Relaxed structures from a DFT study of these cases:
- an O vacancy with added F near the interface of Al2O3 on GaN(0001)
- an O vacancy near the interface of Al2O3 on GaN(0001)

They can include metastable forms and reference structures, such as a clean host or a free molecule. Learned potentials proposed many of the starting structures, and made any amorphous part.

A periodic cell (Al52FGa75H4N75O78, charge +1), relaxed in r2SCAN:
285
Lattice="11.4785 0 0 -0.4415 11.47 0 -0.3313 -0.3754 23.6772" pbc="T T T"
N 2.535 3.998 0.047
N 0.798 10.089 0.028
N 8.756 2.46 0.126
N 7.877 5.494 0.071
N 6.545 0.176 0.237
N 0.342 1.687 0.195
N 10.967 4.773 0.184
N 4.755 6.274 0.197
N 10.052 7.836 0.243
N 6.966 8.559 0.163
N 3.918 9.375 0.209
N 1.697 7.06 0.257
N 9.165 10.895 0.271
Ga 5.163 1.48 0.674
Ga 2.163 2.196 0.696
Ga 7.368 3.736 0.696
Ga 2.545 10.63 0.742
Ga 8.308 0.729 0.85
Ga 10.484 2.996 0.802
Ga 4.314 4.47 0.75
Ga 1.251 5.239 0.811
Ga 9.589 6.023 0.814
Ga 6.566 6.755 0.787
Ga 3.486 7.582 0.832
Ga 0.34 8.353 0.813
Ga 5.682 9.833 0.842
Ga 10.973 11.334 0.793
Ga 8.701 9.082 0.866
N 5.186 1.44 2.664
N 2.115 2.202 2.669
N 10.506 2.966 2.743
N 7.398 3.725 2.688
N 4.307 4.487 2.713
N 6.533 6.784 2.744
N 2.542 10.621 2.709
N 10.958 11.371 2.738
N 8.29 0.689 2.777
N 1.238 5.259 2.75
N 9.618 6.019 2.762
N 3.438 7.562 2.766
N 0.356 8.324 2.756
N 8.73 9.086 2.796
N 5.652 9.853 2.774
Ga 3.432 0.934 3.338
Ga 5.638 3.214 3.332
Ga 6.509 0.183 3.364
Ga 0.36 1.691 3.361
Ga 8.727 2.478 3.376
Ga 2.553 3.971 3.366
Ga 10.949 4.749 3.386
Ga 7.845 5.498 3.363
Ga 4.762 6.27 3.361
Ga 1.673 7.042 3.394
Ga 10.065 7.805 3.392
Ga 6.963 8.566 3.402
Ga 3.871 9.354 3.372
Ga 0.796 10.103 3.394
Ga 9.182 10.879 3.386
N 6.513 0.172 5.314
N 3.42 0.928 5.301
N 0.348 1.686 5.321
N 8.735 2.462 5.331
N 5.636 3.22 5.295
N 2.537 3.975 5.327
N 10.943 4.742 5.342
N 7.847 5.51 5.317
N 4.752 6.281 5.32
N 1.66 7.03 5.347
N 10.065 7.801 5.346
N 6.964 8.579 5.348
N 3.864 9.34 5.326
N 0.781 10.09 5.344
N 9.181 10.873 5.336
Ga 8.284 0.67 5.947
Ga 5.185 1.441 5.934
Ga 7.4 3.731 5.944
Ga 4.308 4.492 5.931
Ga 6.524 6.786 5.945
Ga 11.387 -0.095 5.973
Ga 2.103 2.193 5.973
Ga 10.505 2.958 5.971
Ga 1.221 5.25 5.991
Ga 9.61 6.014 5.96
Ga 3.423 7.553 5.96
Ga 0.347 8.306 5.994
Ga 8.742 9.085 5.961
Ga 5.629 9.859 5.951
Ga 2.544 10.616 5.956
N -0.083 -0.107 7.931
N 8.281 0.654 7.9
N 5.174 1.442 7.884
N 2.094 2.189 7.944
N 10.504 2.947 7.938
N 7.399 3.731 7.897
N 4.297 4.502 7.883
N 9.603 6.006 7.915
N 6.527 6.801 7.895
N 3.403 7.549 7.922
N 8.754 9.083 7.911
N 5.617 9.865 7.905
N 2.534 10.608 7.905
N 1.206 5.239 7.971
N 0.35 8.289 7.964
Ga 6.503 0.187 8.535
Ga 3.428 0.904 8.544
Ga 8.719 2.436 8.515
Ga 5.621 3.226 8.488
Ga 7.836 5.519 8.539
Ga 4.758 6.29 8.497
Ga 6.969 8.604 8.497
Ga 3.851 9.339 8.538
Ga 0.331 1.661 8.594
Ga 2.556 3.972 8.559
Ga 10.9 4.739 8.589
Ga 1.665 7.01 8.613
Ga 10.046 7.779 8.558
Ga 0.792 10.082 8.576
Ga 9.184 10.872 8.555
N 5.611 3.245 10.427
N 4.763 6.31 10.43
N 6.979 8.652 10.43
N 6.468 0.232 10.492
N 3.417 0.882 10.502
N 8.703 2.43 10.451
N 2.583 3.955 10.541
N 7.808 5.525 10.505
N 10.042 7.755 10.515
N 3.839 9.337 10.488
N 0.81 10.035 10.544
N 9.205 10.889 10.502
N 0.323 1.636 10.596
N 10.851 4.728 10.575
N 1.662 6.957 10.659
Ga 7.382 3.713 11.006
Ga 5.624 9.898 11.031
Ga 5.138 1.509 11.108
Ga 2.121 2.156 11.091
Ga 10.426 2.912 11.109
Ga 4.362 4.55 11.068
Ga 6.509 6.857 11.051
Ga 3.465 7.561 11.129
Ga 0.316 8.261 11.116
Ga 8.753 9.118 11.07
Ga 8.262 0.654 11.17
Ga 1.17 5.125 11.18
Ga 9.53 6.018 11.248
Ga 2.548 10.587 11.209
Ga -0.523 11.271 11.252
H 8.237 0.569 12.702
O 7.288 3.384 12.837
O 6.62 7.342 12.822
O 4.731 2.043 12.923
O 0.992 4.379 12.894
O 4.758 4.792 12.933
O 3.884 7.518 12.934
O 9.035 9.04 12.904
O 5.395 9.959 12.859
O 1.969 1.897 12.97
O 10.285 2.688 13.034
F 0.105 8.153 13.026
O 9.111 6.171 13.104
O -0.236 10.766 13.055
O 2.628 10.774 13.115
Al 8.174 7.692 13.643
Al 0.473 2.527 13.715
Al 5.658 3.402 13.745
Al 5.367 8.345 13.795
Al 8.655 2.902 13.892
Al 4.067 6.085 13.938
Al 4.235 10.768 13.944
Al 3.339 2.082 14.124
Al 10.511 9.342 14.054
Al 1.142 11.169 14.278
Al 1.176 4.888 14.516
O 8.532 1.347 14.76
Al 9.465 5.771 14.843
O 6.984 8.638 14.81
O 0.268 1.038 14.859
O 2.551 5.895 14.878
O 5.394 0.569 14.963
O 4.161 3.437 15.004
O 9.638 7.729 15.018
O 4.403 9.398 15.008
O 8.995 4.082 15.111
O 5.139 6.844 15.061
O 2.938 0.73 15.246
O 6.696 3.049 15.205
O 1.277 3.231 15.183
O -0.292 5.425 15.213
O 9.389 10.361 15.227
Al 10.054 0.626 15.349
O 0.598 9.712 15.259
Al 6.909 1.231 15.589
O 7.605 6.024 15.645
Al 7.871 9.747 15.886
Al 6.522 7.357 16.125
Al 7.509 4.312 16.271
O 7.112 11.147 16.519
Al 4.366 0.873 16.55
Al 0.642 2.162 16.619
Al 2.458 6.537 16.554
O 10.327 1.67 16.734
Al 4.303 3.932 16.731
O 2.647 8.262 16.686
Al 4.115 9.183 16.687
Al 9.538 7.802 16.82
Al 0.918 8.931 16.882
Al -0.222 5.353 17.023
O 0.795 6.788 17.073
O 7.921 8.403 17.055
O 6.06 1.497 17.195
O 9.655 6.096 17.167
O 5.911 4.541 17.33
O 3.744 2.392 17.396
O 5.344 8.045 17.362
O 0.256 3.723 17.514
O 3.198 5.209 17.459
O 10.682 8.91 17.504
O 3.977 10.774 17.461
O 8.552 3.948 17.755
O 1.382 1.252 17.924
Al 9.478 2.508 18.02
Al 7.069 0.415 18.066
O 1.547 9.781 18.432
O 8.477 1.199 18.688
Al 9.041 5.57 18.819
Al 1.493 -0.058 19.091
Al 5.088 7.684 19.082
Al 3.473 2.367 19.157
Al 5.928 4.669 19.157
Al 10.195 9.238 19.231
O 10.804 5.091 19.286
O 5.874 10.849 19.264
O -0.656 10.989 19.341
O 10.552 2.257 19.426
Al 0.34 3.512 19.376
Al 2.951 5.33 19.416
O 4.677 6.01 19.421
O 9.641 7.324 19.429
O 3.758 8.822 19.396
O 8.634 10.178 19.364
Al 4.068 10.661 19.365
O 2.194 3.636 19.454
O 1.721 6.649 19.542
Al 9.855 0.51 19.647
O 3.36 0.602 19.555
O 4.938 3.286 19.711
O 7.525 5.239 19.742
Al 1.967 8.462 19.678
Al -0.143 6.716 19.929
O 6.506 8.133 19.946
Al 7.077 9.745 19.893
O 0.172 8.531 20.133
O 1.585 -0.277 21.117
O 0.513 3.65 21.293
O 3.078 5.139 21.323
O 3.979 10.635 21.314
O 9.339 0.662 21.391
O 6.77 2.093 21.368
O 3.44 2.282 21.483
O 2.077 8.668 21.497
Al 5.299 2.965 21.618
O 8.987 3.881 21.59
O 5.816 4.786 21.606
O 10.826 6.266 21.62
Al 3.149 0.45 21.669
Al 7.598 5.138 21.709
O 4.836 7.654 21.747
O 10.011 9.279 21.699
O 7.222 9.791 21.66
Al 2.24 3.642 21.821
O 7.991 6.915 21.763
Al 0.494 9.61 21.755
Al 8.38 2.147 21.92
Al 6.634 8.087 21.903
Al 10.622 4.504 22.015
Al 4.492 5.911 22.021
Al 3.686 9.023 22.039
Al 9.623 7.519 22.063
Al 8.768 10.501 22.126
H 6.254 -0.235 22.893
H -0.021 1.292 22.851
H 1.371 6.705 22.914
N 3.096 0.517 23.641
N 5.27 2.864 23.662

A periodic cell (Al52FGa75H4N75O78, net moment 1 μB), relaxed in r2SCAN:
285
Lattice="11.4785 0 0 -0.4415 11.47 0 -0.3313 -0.3754 23.6772" pbc="T T T"
N 2.54 3.999 0.035
N 0.801 10.089 0.013
N 8.76 2.462 0.112
N 7.881 5.495 0.056
N 6.97 8.56 0.15
N 6.55 0.177 0.223
N 0.345 1.689 0.18
N 10.971 4.775 0.172
N 4.759 6.276 0.183
N 1.701 7.061 0.243
N 10.056 7.839 0.232
N 3.923 9.376 0.197
N 9.169 10.896 0.26
Ga 5.167 1.481 0.665
Ga 2.166 2.196 0.687
Ga 7.372 3.737 0.688
Ga 4.318 4.471 0.741
Ga 2.549 10.632 0.733
Ga 8.312 0.731 0.842
Ga 10.488 2.997 0.793
Ga 1.255 5.241 0.802
Ga 9.593 6.024 0.807
Ga 6.57 6.756 0.78
Ga 3.489 7.583 0.824
Ga 0.346 8.354 0.805
Ga 5.686 9.835 0.834
Ga 10.978 11.336 0.784
Ga 8.705 9.083 0.86
N 5.19 1.442 2.65
N 2.119 2.203 2.656
N 10.509 2.967 2.731
N 7.402 3.727 2.674
N 4.312 4.488 2.7
N 1.243 5.261 2.738
N 6.537 6.786 2.732
N 0.36 8.326 2.745
N 2.546 10.622 2.696
N 10.962 11.372 2.725
N 8.294 0.69 2.766
N 9.622 6.02 2.75
N 3.442 7.563 2.754
N 8.734 9.088 2.786
N 5.657 9.855 2.763
Ga 3.436 0.935 3.331
Ga 5.642 3.215 3.326
Ga 6.513 0.185 3.358
Ga 0.364 1.692 3.354
Ga 8.731 2.48 3.369
Ga 2.557 3.972 3.358
Ga 10.953 4.75 3.379
Ga 7.849 5.499 3.358
Ga 4.766 6.271 3.355
Ga 1.678 7.044 3.388
Ga 10.069 7.806 3.386
Ga 6.968 8.568 3.397
Ga 3.875 9.355 3.366
Ga 0.8 10.104 3.387
Ga 9.187 10.88 3.381
N 6.518 0.173 5.306
N 3.426 0.929 5.292
N 0.352 1.687 5.311
N 8.739 2.463 5.322
N 5.641 3.221 5.286
N 2.542 3.976 5.316
N 10.947 4.743 5.332
N 7.852 5.511 5.309
N 4.757 6.281 5.31
N 1.665 7.032 5.337
N 10.069 7.801 5.337
N 6.969 8.58 5.34
N 3.869 9.341 5.317
N 0.786 10.091 5.334
N 9.186 10.874 5.327
Ga 8.289 0.671 5.943
Ga 5.189 1.441 5.93
Ga 7.404 3.732 5.94
Ga 4.312 4.493 5.927
Ga 6.528 6.787 5.942
Ga 5.633 9.86 5.947
Ga 11.392 -0.093 5.969
Ga 2.108 2.195 5.967
Ga 10.509 2.959 5.966
Ga 1.226 5.251 5.985
Ga 9.616 6.014 5.956
Ga 3.428 7.554 5.955
Ga 0.352 8.307 5.989
Ga 8.747 9.086 5.957
Ga 2.549 10.617 5.952
N -0.079 -0.105 7.927
N 8.286 0.656 7.895
N 5.179 1.443 7.88
N 2.099 2.189 7.938
N 10.508 2.949 7.932
N 7.403 3.732 7.893
N 4.301 4.503 7.879
N 9.608 6.008 7.911
N 6.531 6.802 7.891
N 3.409 7.551 7.916
N 8.758 9.085 7.907
N 5.621 9.867 7.901
N 2.539 10.609 7.901
N 1.212 5.241 7.963
N 0.354 8.292 7.958
Ga 6.508 0.188 8.53
Ga 3.431 0.905 8.54
Ga 8.724 2.438 8.511
Ga 5.625 3.227 8.486
Ga 7.841 5.52 8.536
Ga 4.761 6.291 8.494
Ga 6.974 8.605 8.493
Ga 3.855 9.339 8.535
Ga 0.337 1.663 8.591
Ga 2.559 3.973 8.557
Ga 10.907 4.739 8.586
Ga 1.67 7.011 8.611
Ga 10.052 7.78 8.555
Ga 0.796 10.083 8.575
Ga 9.189 10.874 8.55
N 8.707 2.429 10.45
N 5.616 3.246 10.428
N 4.77 6.312 10.429
N 6.985 8.652 10.429
N 6.475 0.232 10.49
N 3.424 0.88 10.502
N 2.588 3.953 10.542
N 7.815 5.525 10.505
N 10.047 7.756 10.516
N 3.846 9.338 10.487
N 0.815 10.036 10.545
N 9.21 10.89 10.5
N 0.327 1.635 10.597
N 10.857 4.727 10.575
N 1.668 6.956 10.661
Ga 7.387 3.715 11.003
Ga 6.516 6.858 11.046
Ga 5.629 9.899 11.025
Ga 5.143 1.509 11.105
Ga 2.125 2.153 11.087
Ga 10.431 2.912 11.105
Ga 4.364 4.551 11.066
Ga 3.469 7.56 11.126
Ga 0.323 8.258 11.117
Ga 8.76 9.12 11.064
Ga 8.268 0.654 11.166
Ga 1.176 5.124 11.18
Ga 9.538 6.017 11.245
Ga 2.553 10.585 11.206
Ga -0.518 11.273 11.249
H 8.24 0.571 12.698
O 7.294 3.384 12.839
O 6.624 7.344 12.822
O 4.739 2.044 12.927
O 0.988 4.356 12.896
O 4.771 4.795 12.937
O 3.893 7.525 12.935
O 9.038 9.047 12.904
O 5.407 9.961 12.858
O 1.975 1.885 12.974
O 10.287 2.681 13.038
F 0.104 8.159 13.039
O 9.108 6.175 13.107
O -0.234 10.772 13.06
O 2.635 10.776 13.121
Al 8.179 7.697 13.636
Al 0.481 2.537 13.705
Al 5.664 3.404 13.741
Al 5.373 8.347 13.789
Al 8.663 2.902 13.886
Al 4.072 6.088 13.932
Al 4.244 10.768 13.937
Al 10.516 9.347 14.048
Al 3.346 2.081 14.121
Al 1.148 11.177 14.272
Al 1.179 4.888 14.509
O 8.532 1.349 14.761
Al 9.463 5.772 14.84
O 6.988 8.638 14.81
O 0.275 1.044 14.864
O 2.553 5.898 14.871
O 5.396 0.567 14.963
O 4.163 3.438 15.005
O 9.639 7.731 15.02
O 4.409 9.399 15.005
O 8.995 4.082 15.11
O 5.139 6.844 15.063
O 6.693 3.05 15.209
O 1.279 3.235 15.186
O -0.291 5.427 15.204
O 9.394 10.365 15.227
Al 10.058 0.629 15.339
O 2.94 0.738 15.254
O 0.605 9.722 15.262
Al 6.91 1.233 15.586
O 7.605 6.022 15.653
Al 7.876 9.747 15.884
Al 6.524 7.357 16.122
Al 7.51 4.311 16.269
Al 4.366 0.875 16.547
Al 2.462 6.537 16.546
O 7.112 11.145 16.516
Al 0.644 2.156 16.607
O 10.327 1.664 16.732
Al 4.307 3.93 16.728
O 2.649 8.262 16.684
Al 4.118 9.184 16.681
Al 9.542 7.801 16.819
Al 0.923 8.94 16.876
Al -0.219 5.349 17.01
O 0.8 6.781 17.069
O 7.926 8.405 17.056
O 6.062 1.496 17.194
O 9.66 6.094 17.162
O 5.913 4.539 17.332
O 3.748 2.392 17.398
O 5.348 8.049 17.359
O 0.247 3.718 17.509
O 3.202 5.21 17.453
O 10.689 8.908 17.501
O 3.98 10.774 17.456
O 8.555 3.947 17.753
O 1.381 1.254 17.921
Al 9.484 2.508 18.014
Al 7.073 0.415 18.061
O 1.552 9.785 18.427
O 8.479 1.201 18.682
Al 9.046 5.567 18.812
Al 1.496 -0.056 19.087
Al 5.091 7.685 19.077
Al 3.477 2.368 19.16
Al 5.932 4.672 19.157
Al 10.198 9.237 19.227
O 10.806 5.089 19.284
O 8.636 10.179 19.348
O 5.878 10.848 19.257
O -0.654 10.989 19.334
O 10.555 2.255 19.422
Al 0.342 3.511 19.368
O 2.195 3.639 19.441
Al 2.953 5.33 19.407
O 4.679 6.012 19.413
O 9.646 7.324 19.416
O 3.761 8.822 19.386
Al 4.071 10.661 19.357
O 3.364 0.601 19.545
O 1.725 6.651 19.535
Al 9.857 0.51 19.638
O 4.941 3.288 19.707
O 7.529 5.244 19.734
Al 1.971 8.463 19.67
Al -0.14 6.716 19.919
O 6.512 8.132 19.935
Al 7.082 9.743 19.882
O 0.177 8.531 20.124
O 1.589 -0.276 21.104
O 0.517 3.651 21.282
O 3.083 5.139 21.311
O 3.983 10.635 21.302
O 9.34 0.66 21.379
O 6.776 2.096 21.351
O 3.438 2.282 21.463
O 2.083 8.671 21.486
Al 5.306 2.967 21.611
O 8.992 3.882 21.577
O 5.822 4.79 21.59
O 10.829 6.269 21.61
O 7.226 9.792 21.647
Al 3.152 0.45 21.661
Al 7.604 5.141 21.704
O 4.84 7.656 21.731
O 10.012 9.28 21.681
Al 0.499 9.61 21.747
Al 2.243 3.643 21.814
O 7.997 6.918 21.75
Al 8.385 2.149 21.91
Al 6.638 8.088 21.896
Al 10.626 4.506 22.005
Al 4.495 5.912 22.011
Al 3.691 9.024 22.032
Al 9.628 7.521 22.058
Al 8.771 10.502 22.119
H -0.017 1.294 22.835
H 6.258 -0.234 22.879
H 1.375 6.706 22.9
N 3.1 0.518 23.625
N 5.273 2.866 23.643

A periodic cell (Al52FGa75H4N75O78, charge -1), relaxed in r2SCAN:
285
Lattice="11.4785 0 0 -0.4415 11.47 0 -0.3313 -0.3754 23.6772" pbc="T T T"
N 7.869 5.501 0.028
N 0.793 10.099 0.029
N 8.745 2.457 0.094
N 2.528 4.004 0.088
N 10.958 4.792 0.093
N 4.761 6.267 0.145
N 6.974 8.558 0.135
N 6.547 0.177 0.222
N 0.343 1.69 0.177
N 1.694 7.066 0.232
N 3.916 9.375 0.178
N 10.056 7.836 0.265
N 9.157 10.889 0.271
Ga 5.168 1.487 0.671
Ga 2.164 2.192 0.702
Ga 10.482 3.015 0.742
Ga 7.365 3.739 0.663
Ga 4.322 4.473 0.737
Ga 2.551 10.63 0.733
Ga 8.309 0.735 0.841
Ga 1.225 5.247 0.783
Ga 9.588 6.007 0.779
Ga 6.565 6.754 0.754
Ga 3.495 7.576 0.793
Ga 0.351 8.361 0.811
Ga 5.682 9.83 0.813
Ga 10.967 11.343 0.786
Ga 8.696 9.081 0.868
N 5.203 1.44 2.661
N 2.127 2.196 2.667
N 10.518 2.969 2.698
N 7.415 3.726 2.665
N 4.326 4.487 2.699
N 1.242 5.261 2.725
N 9.629 6.014 2.73
N 6.55 6.786 2.715
N 3.456 7.562 2.733
N 0.37 8.332 2.748
N 5.669 9.855 2.749
N 2.556 10.623 2.696
N 10.966 11.376 2.728
N 8.304 0.69 2.769
N 8.74 9.089 2.791
Ga 3.449 0.934 3.339
Ga 5.659 3.213 3.326
Ga 2.567 3.973 3.341
Ga 7.86 5.497 3.346
Ga 4.782 6.269 3.337
Ga 6.526 0.182 3.364
Ga 0.368 1.697 3.35
Ga 8.747 2.482 3.361
Ga 10.955 4.745 3.366
Ga 1.691 7.043 3.37
Ga 10.075 7.8 3.371
Ga 6.975 8.566 3.394
Ga 3.887 9.358 3.352
Ga 0.812 10.114 3.387
Ga 9.196 10.88 3.39
N 6.543 0.171 5.313
N 3.449 0.93 5.298
N 0.373 1.686 5.307
N 8.769 2.457 5.319
N 5.67 3.213 5.288
N 2.569 3.968 5.296
N 10.96 4.734 5.314
N 7.877 5.507 5.298
N 4.789 6.277 5.286
N 1.689 7.033 5.314
N 10.084 7.798 5.316
N 6.991 8.579 5.337
N 3.893 9.355 5.3
N 0.81 10.106 5.327
N 9.21 10.871 5.337
Ga 5.211 1.436 5.95
Ga 7.437 3.728 5.942
Ga 4.338 4.49 5.914
Ga 6.557 6.783 5.937
Ga 3.466 7.561 5.915
Ga -0.062 -0.089 5.988
Ga 8.315 0.668 5.96
Ga 2.128 2.192 5.974
Ga 10.539 2.952 5.979
Ga 1.247 5.24 5.95
Ga 9.642 6.014 5.954
Ga 0.367 8.318 5.958
Ga 8.774 9.079 5.969
Ga 5.657 9.857 5.956
Ga 2.572 10.621 5.97
N 3.477 7.566 7.847
N -0.043 -0.102 7.94
N 8.323 0.648 7.913
N 5.207 1.433 7.898
N 2.127 2.188 7.936
N 10.559 2.932 7.941
N 7.456 3.724 7.89
N 4.341 4.498 7.858
N 1.242 5.223 7.897
N 9.651 6.006 7.901
N 6.575 6.794 7.88
N 0.379 8.311 7.893
N 8.801 9.072 7.917
N 5.66 9.861 7.905
N 2.571 10.621 7.917
Ga 8.779 2.431 8.533
Ga 5.67 3.224 8.487
Ga 2.594 3.973 8.544
Ga 7.888 5.519 8.542
Ga 4.796 6.291 8.473
Ga 1.712 7.029 8.477
Ga 7.013 8.595 8.506
Ga 3.884 9.34 8.538
Ga 6.542 0.178 8.558
Ga 3.448 0.925 8.598
Ga 10.949 4.735 8.576
Ga 10.124 7.772 8.59
Ga 0.823 10.068 8.609
Ga 9.234 10.86 8.575
Ga 0.389 1.649 8.655
N 5.683 3.244 10.407
N 4.819 6.308 10.4
N 1.76 6.975 10.367
N 7.025 8.633 10.441
N 6.523 0.202 10.513
N 8.793 2.421 10.469
N 2.63 3.976 10.506
N 7.865 5.522 10.501
N 10.14 7.743 10.531
N 3.866 9.335 10.491
N 0.844 10.026 10.546
N 9.259 10.856 10.527
N 3.428 0.939 10.559
N 10.924 4.729 10.552
N 0.392 1.61 10.673
Ga 7.454 3.706 11.002
Ga 1.262 5.25 11.011
Ga 3.468 7.519 11.042
Ga 5.194 1.506 11.146
Ga 4.413 4.543 11.053
Ga 6.544 6.836 11.052
Ga 8.828 9.062 11.051
Ga 5.653 9.867 11.057
Ga 8.325 0.638 11.167
Ga 10.528 2.923 11.153
Ga 2.554 10.614 11.207
Ga 2.155 2.247 11.273
Ga 9.591 6.027 11.277
Ga -0.464 11.212 11.319
Ga 0.499 8.194 11.362
H 8.373 0.585 12.704
O 7.416 3.359 12.834
O 6.481 7.339 12.826
O 4.925 1.94 12.909
O 4.868 4.748 12.879
O 1.171 5.346 12.867
O 3.472 7.243 12.932
O 9.003 8.913 12.907
O 5.257 9.836 12.866
O 1.851 2.745 13.081
O 10.434 3.121 13.062
O 8.984 6.127 13.112
O 2.554 10.927 13.104
O -0.238 10.618 13.174
Al 1.536 7.034 13.503
Al 5.751 3.314 13.599
Al 8.047 7.62 13.679
Al 8.813 2.914 13.846
Al 5.207 8.251 13.849
Al 0.461 3.95 13.852
Al 4.153 10.78 13.914
Al 3.969 5.754 14.117
Al 10.37 9.218 14.066
Al 1.597 -0.131 14.356
F 0.332 8.055 14.448
Al 2.727 2.682 14.627
O 8.6 1.361 14.741
O 11.044 5.157 14.87
Al 9.312 5.718 14.903
O 2.391 6.265 14.918
O 6.88 8.607 14.861
O 4.125 9.305 14.948
O 5.464 0.378 14.994
O 0.3 0.984 15.029
O 3.939 4.006 15.016
O 5.058 6.801 15.023
O 9.448 7.644 15.095
O 2.984 1.04 15.214
O 6.468 2.989 15.22
O 8.846 3.995 15.176
O 9.409 10.253 15.232
Al 10.089 0.527 15.357
Al 6.938 1.17 15.545
O 1.264 3.322 15.467
O 7.457 5.931 15.635
O 1.146 10.179 15.616
Al 7.902 9.615 15.945
Al 6.444 7.298 16.137
Al 7.394 4.214 16.281
Al 4.414 0.877 16.448
O 7.215 11.098 16.518
Al 0.557 1.982 16.614
Al -0.24 4.964 16.6
Al 2.233 6.463 16.642
Al 3.933 9.126 16.657
Al 4.318 4.085 16.764
O 10.298 1.309 16.9
O 9.647 5.813 16.956
Al 9.585 7.601 17.023
O 2.454 8.184 17.001
Al 1.015 9.312 17.032
O 7.918 8.278 17.114
O 6.083 1.426 17.165
O 3.806 2.463 17.236
O 0.658 6.247 17.26
O 5.24 8.04 17.329
O 5.904 4.582 17.401
O 10.791 8.894 17.405
O 3.893 10.759 17.412
O -0.211 3.465 17.54
O 3.23 5.286 17.518
O 8.445 3.782 17.769
Al 7.105 0.376 18.041
Al 9.561 2.45 18.019
O 1.484 1.421 18.1
O 1.6 9.931 18.631
Al 9.03 5.333 18.675
O 8.445 1.184 18.752
Al 3.266 2.357 18.919
O 9.692 7.239 18.983
Al 5.048 7.683 19.059
Al 10.25 9.278 19.106
Al 5.88 4.655 19.234
O 5.857 10.791 19.205
Al 1.494 0.047 19.258
O 2.087 3.685 19.336
O 8.657 10.114 19.333
Al 4.024 10.669 19.317
O -0.651 11.007 19.314
Al 0.263 3.443 19.399
Al 2.917 5.322 19.411
O 10.525 2.162 19.542
O 10.649 4.927 19.496
O 4.65 6.028 19.504
O 3.745 8.819 19.456
O 3.376 0.663 19.592
O 1.708 6.651 19.582
Al 9.818 0.476 19.656
O 4.773 3.291 19.666
O 7.53 5.213 19.711
Al -0.178 6.646 19.742
Al 1.942 8.448 19.694
Al 7.077 9.702 19.837
O 6.487 8.099 19.917
O 0.106 8.494 20.061
O 1.546 -0.211 21.17
O 6.715 2.082 21.334
O 0.529 3.6 21.319
O 3.048 5.107 21.325
O 3.955 10.653 21.308
O 9.289 0.616 21.399
O 5.813 4.762 21.526
O 10.795 6.328 21.528
O 2.023 8.703 21.497
O 3.407 2.297 21.581
Al 5.225 2.939 21.551
O 8.949 3.853 21.579
Al 7.607 5.134 21.645
O 7.218 9.768 21.613
Al 3.159 0.482 21.683
O 8.023 6.928 21.714
O 10.018 9.274 21.724
O 4.829 7.66 21.75
Al 0.458 9.627 21.758
Al 8.337 2.128 21.877
Al 2.224 3.633 21.882
Al 10.6 4.532 21.869
Al 4.484 5.903 21.949
Al 6.631 8.074 21.869
Al 3.667 9.031 21.996
Al 9.643 7.526 22.11
Al 8.745 10.475 22.13
H 0.004 1.29 22.833
H 6.251 -0.221 22.878
H 1.353 6.715 22.888
N 5.269 2.866 23.649
N 3.1 0.515 23.656
